At the r²SCAN+rVV10 level, C₈H₁₀N₄NiO₆S₂ in #2 shows a mean Bader basin volume (Ni) of 9.8 Å³, a mean Bader basin volume (C) of 7.2 Å³, a mean Bader basin volume (O) of 16.1 Å³, a mean Bader basin volume (N) of 13.1 Å³, a mean Bader basin volume (H) of 2.6 Å³ and a mean Bader basin volume (S) of 27.8 Å³. At the r²SCAN+rVV10 level, potassium sodium scandium chloride (K₂NaScCl₆) in #14 shows a mean Bader basin volume (K) of 21.2 Å³, a mean Bader basin volume (Na) of 8.8 Å³, a mean Bader basin volume (Sc) of 9.5 Å³ and a mean Bader basin volume (Cl) of 33.0 Å³. According to DFT (r2SCAN), the Ba-Ag-In compound BaAgIn₃ in #107 has a mean Bader basin volume (Ba) of 29.0 Å³, a mean Bader basin volume (Ag) of 26.5 Å³ and a mean Bader basin volume (In) of 28.6 Å³. At the r²SCAN+rVV10 level, HfSnS4 in C2/m shows a mean Bader basin volume (Hf) of 12.1 Å³, a mean Bader basin volume (Sn) of 14.3 Å³ and a mean Bader basin volume (S) of 27.8 Å³. At the r²SCAN+U level, manganese hafnium vanadium oxide (MnHfV₂O₆) in #1 shows a mean Bader basin volume (Mn) of 10.1 Å³, a mean Bader basin volume (Hf) of 10.2 Å³, a mean Bader basin volume (V) of 8.0 Å³ and a mean Bader basin volume (O) of 12.4 Å³. At the r²SCAN+rVV10 level, barium gallium tin sulfide (BaGa₂SnS₆) in #15 shows a mean Bader basin volume (Ba) of 25.1 Å³, a mean Bader basin volume (Ga) of 12.4 Å³, a mean Bader basin volume (Sn) of 16.2 Å³ and a mean Bader basin volume (S) of 28.5 Å³. At the r²SCAN+rVV10 level, Y₈SiTe₃S₃ in #166 shows a mean Bader basin volume (Y) of 19.2 Å³, a mean Bader basin volume (Si) of 33.1 Å³, a mean Bader basin volume (Te) of 40.2 Å³ and a mean Bader basin volume (S) of 28.4 Å³. According to r²SCAN+rVV10, the Cs-Tl-Bi compound Cs₂TlBi in #11 has a mean Bader basin volume (Cs) of 46.0 Å³, a mean Bader basin volume (Tl) of 46.9 Å³ and a mean Bader basin volume (Bi) of 59.2 Å³.